DFT results

the aqueous cleavage of the Si-O bond of Si(OH)2F-OSi(OH)3 (a cluster model of SiO2) by HF2⁻, 1 further explicit water, etchant at 1 mol/L, associative path by r²SCAN-D4/SMD//B3LYP-D4 (remark: this method missed its lab check; with so few waters the barrier may be far off) -> Gibbs energy barrier at 25 °C (largest rise from the reactants or any minimum reached first) 38.2 kJ/mol, log10 of the Eyring rate per bond in s⁻¹ (25 °C, 1 mol/L of etchant) 6.1
the aqueous oxidation of the Si-Si bond of SiH2(SiH3)-SiH3 (a cluster model of silicon) by HO2⁻, no further explicit waters, etchant at 1 mol/L, an alternative to the lowest path found, multistep oxidation by ωB97M-V/SMD//B3LYP-D4 (remark: this method missed its lab check; rough, as a constrained structure stands in for a saddle; with so few waters the barrier may be far off) -> Gibbs energy barrier at 25 °C (largest rise from the reactants or any minimum reached first) 32.3 kJ/mol
reaction of the OH⁻ anion with Si(SiH₃)₂(OH)–GeH₃ (model compound for SiGe) that cleaves the Si–Ge linkage in water, 3 further explicit waters, etchant at 1 mol/L, associative path by ωB97M-V/C-PCM//B3LYP-D4 (remark: this method missed its lab check; ωB97M-V's barriers for Ge and SiGe are far above those from measured etch rates) -> Gibbs energy barrier at 25 °C (largest rise from the reactants or any minimum reached first) 51.1 kJ/mol, log10 of the Eyring rate per bond in s⁻¹ (25 °C, 1 mol/L of etchant) 3.8
Sn–O bond cleavage in Sn(CH₃)₂(OH)-OSn(OH)₂CH₃ (tin-oxo photoresist cluster model) by H₃PO₄ in aqueous solution, 3 further explicit waters, etchant at 1 mol/L, a path on which the metal first binds the new group by PBE0-D3(BJ)/SMD//B3LYP-D4 (remark: this method missed its lab check; rough, as its top isn't a saddle; the metal has fewer neighbors than in many solids, so may react far more easily than its film; the metal may hold too few waters; ωB97M-V's barriers on metals are below measured ones; forms with a further bridge, which can be much lower, were left out) -> Gibbs energy barrier at 25 °C (largest rise from the reactants or any minimum reached first) 30.8 kJ/mol, log10 of the Eyring rate per bond in s⁻¹ (25 °C, 1 mol/L of etchant) 7.4
aqueous cleavage of the Si-N bond of SiCl(OH)2-NHSiH3 (a cluster model of nitride with leftover Cl) by two HF, 3 further explicit waters, etchant at 1 mol/L, its parts already together, associative path by r²SCAN-D4/SMD//B3LYP-D4 (remark: this method missed its lab check; ωB97M-V's Si-N barriers are far below those from measured etch rates) -> Gibbs energy barrier at 25 °C (largest rise from the reactants or any minimum reached first) 43.9 kJ/mol, log10 of the Eyring rate per bond in s⁻¹ (25 °C, 1 mol/L of preassociated etchant) 5.1
aqueous acid etch step on an oxidized Nb nitride surface (cluster NbO(OH)₂-NHNbO(OH)₂, Nb-N bond hydrolyzed with H₃O⁺), 3 further explicit waters, etchant at 1 mol/L, hydrolysis by ωB97M-V/C-PCM//B3LYP-D4 (remark: this method missed its lab check; the metal has fewer neighbors than in many solids, so may react far more easily than its film; the metal may hold too few waters; ωB97M-V's barriers on metals are below measured ones; forms with a further bridge, which can be much lower, were left out) -> Gibbs energy barrier at 25 °C (largest rise from the reactants or any minimum reached first) 22.6 kJ/mol, log10 of the Eyring rate per bond in s⁻¹ (25 °C, 1 mol/L of etchant) 8.8
Si–C bond cleavage in the SiC or SiCO cluster model SiF₃-C(SiH₃)₃ by F⁻ in aqueous solution, 3 further explicit waters, etchant at 1 mol/L, associative path by ωB97M-V/C-PCM//B3LYP-D4 (remark: this method missed its lab check; rough, as its top isn't a saddle) -> Gibbs energy barrier at 25 °C (largest rise from the reactants or any minimum reached first) 96.3 kJ/mol, log10 of the Eyring rate per bond in s⁻¹ (25 °C, 1 mol/L of etchant) -4.1
aqueous cleavage of the Si-O bond of Si-OH at a bridgehead of the cage Si(OSiH2O)3SiH (a cluster model of SiO2) by water, 3 further explicit waters, in pure water, associative path by ωB97M-V/C-PCM//B3LYP-D4 (remark: this method missed its lab check) -> Gibbs energy barrier at 25 °C (largest rise from the reactants or any minimum reached first) 97.0 kJ/mol, log10 of the Eyring rate per bond in s⁻¹ (25 °C, in pure water) -4.2
Si-O bond scission in Si(OSiH₃)(CH₃)₂-OSiH₃ (low-k OSG cluster model) by aqueous HF in the presence of HCl, 3 further explicit waters, etchant at 1 mol/L, its parts already together, an alternative to the lowest path found, direct path with no adduct by r²SCAN-D4/SMD//B3LYP-D4 (remark: this method missed its lab check) -> Gibbs energy barrier at 25 °C (largest rise from the reactants or any minimum reached first) 78.5 kJ/mol
neutral Si–Ge bond hydrolysis in Si(GeH₃)(OH)₂–GeH₃ (SiGe cluster model) in water, no further explicit waters, etchant at 1 mol/L, an alternative to the lowest path found, direct path with no adduct by ωB97M-V/SMD//B3LYP-D4 (remark: this method missed its lab check; ωB97M-V's barriers for Ge and SiGe are far above those from measured etch rates) -> Gibbs energy barrier at 25 °C (largest rise from the reactants or any minimum reached first) 126.4 kJ/mol
reaction in water of the OH⁻ anion with the silicon nitride model compound Si(NH₂)₂(OH)-NHSiH₃ to break the Si–N bond, 2 further explicit waters, etchant at 1 mol/L, an alternative to the lowest path found, associative path by r²SCAN-D4/SMD//B3LYP-D4 (remark: this method missed its lab check; ωB97M-V's Si-N barriers are far below those from measured etch rates) -> Gibbs energy barrier at 25 °C (largest rise from the reactants or any minimum reached first) 61.4 kJ/mol
the aqueous cleavage of the Sn-O bond of Sn(CH3)(OH)2-OSn(OH)2CH3 (a cluster model of a tin-oxo resist) by H2PO4⁻, 3 further explicit waters, etchant at 1 mol/L, a path on which the metal first binds the new group by ωB97M-V/SMD//B3LYP-D4 (remark: this method missed its lab check; rough, as its top isn't a saddle; the metal has fewer neighbors than in many solids, so may react far more easily than its film; the metal may hold too few waters; ωB97M-V's barriers on metals are below measured ones; forms with a further bridge, which can be much lower, were left out) -> Gibbs energy barrier at 25 °C (largest rise from the reactants or any minimum reached first) 23.0 kJ/mol, log10 of the Eyring rate per bond in s⁻¹ (25 °C, 1 mol/L of etchant) 8.8
aqueous cleavage of the Si-O bond of Si(OH)3-OC(O)CH3 (a cluster model of deposited SiO2) by water, 3 further explicit waters, in pure water, associative path by ωB97M-V/C-PCM//B3LYP-D4 (remark: this method missed its lab check; rough, as its top isn't a saddle) -> Gibbs energy barrier at 25 °C (largest rise from the reactants or any minimum reached first) 53.6 kJ/mol, log10 of the Eyring rate per bond in s⁻¹ (25 °C, in pure water) 3.4
the aqueous cleavage of the In-N bond of In(NH2)2(NH3)-NHIn(NH2)2(NH3) (a cluster model of InN) by H2O2 (keeping its O-O bond), 3 further explicit waters, etchant at 1 mol/L, a path on which the metal first binds the new group by PBE0-D3(BJ)/SMD//B3LYP-D4 (remark: this method missed its lab check; the metal has fewer neighbors than in many solids, so may react far more easily than its film; the metal may hold too few waters; ωB97M-V's barriers on metals are below measured ones; forms with a further bridge, which can be much lower, were left out) -> Gibbs energy barrier at 25 °C (largest rise from the reactants or any minimum reached first) 44.2 kJ/mol, log10 of the Eyring rate per bond in s⁻¹ (25 °C, 1 mol/L of etchant) 5.1
aqueous cleavage of the Si-N bond of the silicon oxynitride cluster model Si(OSiH₃)₂(NH₂)-NHSiH₃ by HF with H₃PO₄, 3 further explicit waters, etchant at 1 mol/L, its parts already together, associative path by LC-ωPBE-D3(BJ)/SMD//B3LYP-D4 (remark: this method missed its lab check; probably overstates the barrier, as another protonated group would leave first; ωB97M-V's Si-N barriers are far below those from measured etch rates) -> Gibbs energy barrier at 25 °C (largest rise from the reactants or any minimum reached first) 80.2 kJ/mol, log10 of the Eyring rate per bond in s⁻¹ (25 °C, 1 mol/L of preassociated etchant) -1.3
wet-etch step in which HCl in water breaks the Sn-O bond of the SnO₂ cluster model Sn(OH)F₂-OSn(OH)₃, 3 further explicit waters, etchant at 1 mol/L, its parts already together, a path on which the metal first binds the new group by PBE0-D3(BJ)/SMD//B3LYP-D4 (remark: this method missed its lab check; the metal has fewer neighbors than in many solids, so may react far more easily than its film; the metal may hold too few waters; ωB97M-V's barriers on metals are below measured ones; forms with a further bridge, which can be much lower, were left out) -> Gibbs energy barrier at 25 °C (largest rise from the reactants or any minimum reached first) 55.8 kJ/mol, log10 of the Eyring rate per bond in s⁻¹ (25 °C, 1 mol/L of preassociated etchant) 3.0
acidic Cd–Se hydrolysis (cluster: Cd(OH)(H₂O)₂-SeH, model for: CdSe, etchant: aq. H₃O⁺), 3 further explicit waters, etchant at 1 mol/L, hydrolysis by ωB97M-V/SMD//B3LYP-D4 (remark: this method missed its lab check; a structure keeps a stray imaginary mode; the metal has fewer neighbors than in many solids, so may react far more easily than its film; the metal may hold too few waters; ωB97M-V's barriers on metals are below measured ones) -> Gibbs energy barrier at 25 °C (largest rise from the reactants or any minimum reached first) 48.8 kJ/mol, log10 of the Eyring rate per bond in s⁻¹ (25 °C, 1 mol/L of etchant) 4.2
the aqueous cleavage of the Si-O bond of Si(OSiH3)2(OH)-OSiH3 (a cluster model of SiO2) by NH2O⁻, 3 further explicit waters, etchant at 1 mol/L, an alternative to the lowest path found, associative path by LC-ωPBE-D3(BJ)/SMD//B3LYP-D4 (remark: this method missed its lab check) -> Gibbs energy barrier at 25 °C (largest rise from the reactants or any minimum reached first) 90.3 kJ/mol
HF-induced splitting of the Si–N bond in a water-solvated silicon nitride cluster (SiF₃-N(SiH₃)₂), 1 further explicit water, etchant at 1 mol/L, associative path by ωB97M-V/C-PCM//B3LYP-D4 (remark: this method missed its lab check; ωB97M-V's Si-N barriers are far below those from measured etch rates) -> Gibbs energy barrier at 25 °C (largest rise from the reactants or any minimum reached first) 78.7 kJ/mol, log10 of the Eyring rate per bond in s⁻¹ (25 °C, 1 mol/L of etchant) -1.0
In(OH)₂(H₂O)-PH₂ + H₂O₂ reaction in water (In–P bond oxidation, cluster model of InP), 1 further explicit water, etchant at 1 mol/L, an alternative to the lowest path found, multistep oxidation by PBE0-D3(BJ)/SMD//B3LYP-D4 (remark: this method missed its lab check; the metal has fewer neighbors than in many solids, so may react far more easily than its film; the metal may hold too few waters; ωB97M-V's barriers on metals are below measured ones) -> Gibbs energy barrier at 25 °C (largest rise from the reactants or any minimum reached first) 125.0 kJ/mol
aqueous hydrolysis of the Si-O bond of Si(OH)₂-O in the ring Si(OH)₂O(SiH₂O) (a cluster model of strained SiO₂), assisted by NH₃, 3 further explicit waters, etchant at 1 mol/L, an alternative to the lowest path found, associative path by LC-ωPBE-D3(BJ)/SMD//B3LYP-D4 (remark: this method missed its lab check) -> Gibbs energy barrier at 25 °C (largest rise from the reactants or any minimum reached first) 22.7 kJ/mol
aqueous oxidation of the Ge-Si bond of GeH2-Si on an edge of a ten-atom cage cut from silicon and capped with H, as on a (100) face, with Si elsewhere (a cluster model of SiGe) by H2O2, 3 further explicit waters, etchant at 1 mol/L, multistep oxidation by PBE0-D3(BJ)/SMD//B3LYP-D4 (remark: this method missed its lab check; ωB97M-V's barriers for Ge and SiGe are far above those from measured etch rates) -> Gibbs energy barrier at 25 °C (largest rise from the reactants or any minimum reached first) 119.3 kJ/mol, log10 of the Eyring rate per bond in s⁻¹ (25 °C, 1 mol/L of etchant) -8.1
reaction of the OH⁻ anion with SiF₃–NHSi(CH₃)₃ (model compound for SiCN) that cleaves the Si–N linkage in water, 3 further explicit waters, etchant at 1 mol/L, an alternative to the lowest path found, associative path by LC-ωPBE-D3(BJ)/SMD//B3LYP-D4 (remark: this method missed its lab check; ωB97M-V's Si-N barriers are far below those from measured etch rates) -> Gibbs energy barrier at 25 °C (largest rise from the reactants or any minimum reached first) 55.2 kJ/mol
Si–N bond-breaking reaction in the etching of SiCN by aqueous HF₂⁻ with NH₄⁺, modeled by the Si(CH₃)(NH₂)₂-NHSiH₃ cluster, 3 further explicit waters, etchant at 1 mol/L, its parts already together, an alternative to the lowest path found, associative path by LC-ωPBE-D3(BJ)/SMD//B3LYP-D4 (remark: this method missed its lab check; ωB97M-V's Si-N barriers are far below those from measured etch rates) -> Gibbs energy barrier at 25 °C (largest rise from the reactants or any minimum reached first) 49.4 kJ/mol